{"formula": "orthorhombic W₃B", "sg": "Cmcm", "xc": "BEEF-vdW", "density of states within about 0.4 eV of the Fermi energy [states/eV per atom]": 0.531}
{"formula": "monoclinic Al₂Si₂O₇(010)", "sg": "C2/m", "case": "12.2 Å thick film", "xc": "r2SCAN+D3(BJ)", "calculated energy band gap [eV]": 5.27}
{"formula": "ScAlGe", "sg": "P4/nmm", "case": "(100) surface, 11.6 Å film", "xc": "DFT-HSE06", "calculated energy band gap [eV]": 0.00}
{"formula": "triclinic AuCuSn₃(100)", "sg": "P1̄", "case": "7.7 Å thick film", "xc": "DFT-HSE06", "workfunction [eV]": 4.16}
{"formula": "rhombohedral Al₇P₃As₄", "sg": "R3m", "case": "neutral Al_As (site 2 of 4), relative to the pure elements, supercell of 56 atoms", "xc": "DFT-PBEsol", "remark": "doubtful", "formation energy E_f [eV]": 3.38}
{"formula": "monoclinic ordered KIrTe₀.₅Se₁.₅", "sg": "Cm", "xc": "DFT-PBEsol", "remark": "doubtful", "effective mass of electrons [mₑ]": 0.29}
{"formula": "monoclinic ZrF₄(001)", "sg": "P2₁/c", "case": "11.5 Å thick film", "xc": "WC", "remark": "doubtful: it includes the strain energy of another functional's geometry", "surface energy per unit area [J m-2]": 0.62}
{"formula": "Sr4IrAu", "sg": "P4/mmm", "xc": "PET-OMat-S (machine-learned potential)", "compression modulus [GPa]": 31}
{"formula": "L12-ordered AgCu₃", "xc": "DFT (LDA)", "remark": "doubtful", "average Fermi velocity [10⁵ m/s]": 8.499}
{"formula": "CaMgLa2", "sg": "P4/mmm", "case": "Ta substituting for Ca, 1 in 8", "xc": "DFT-r2SCAN", "substitution energy E_sub [eV]": 2.33}
{"formula": "monoclinic ordered In₀.₆Al₀.₄Sb₀.₂As₀.₈", "sg": "Cm", "xc": "DFT-r2SCAN", "E_form [eV atom⁻¹]": -0.42}
{"formula": "tetragonal ScPt₂Si₂(100)", "sg": "P4/nmm", "case": "7.7 Å thick film", "xc": "DFT-r2SCAN", "surface energy per unit area [J m-2]": 1.62}
{"formula": "rhombohedral Co₄Ni₂Al₉", "sg": "R3", "xc": "EAM (force field)", "cell volume per atom [Å3/atom]": 15.6}
{"formula": "BaPdP", "sg": "P-6m2", "case": "(11-20) surface, 10.4 Å film", "xc": "optB88-vdW", "remark": "doubtful: it includes the strain energy of another functional's geometry", "surface energy per unit area [J m-2]": 0.94}
{"formula": "rhombohedral Mg₃V₂O₈", "sg": "R3̄m", "xc": "WC", "remark": "doubtful: it includes the strain energy of another functional's geometry", "E_form [eV atom⁻¹]": -2.52}
{"formula": "rhombohedral PdCu₆", "sg": "R3̄m", "case": "neutral Pd_Cu (site 3 of 3), 28-atom simulation cell, Cu-rich chemical potentials", "xc": "DFT-PBEsol", "formation energy E_f [eV]": -0.28}